Formula; Space group; Method; Result; experimental value
β-magnesium sulfate; -; r²SCAN shifted to the HSE06 gap; "refractive index along the a axis at 589 nm 1.59; refractive index along the b axis at 589 nm 1.61; index of refraction along c at a wavelength of 589 nm 1.60"; "MgSO4 (orthorhombic): refractive index = 1.56 (at 589 nm, 298 K); MgSO4 (rhombic): refractive index = 1.56 (at 589 nm)"
CaLa2Cu2Zn2Si4; Immm, #71; r²SCAN; "unscreened Drude ħω_p 2.74 eV; smallest principal Drude plasma energy ħω_p 1.47 eV; lowest plasmon excitation energy 13.94 eV; solar absorptance αs (opaque) 49 %; luminous transmittance of a 10 nm thick film 22 %; energy width ΔE of the hyperbolic window 0.00 eV"; -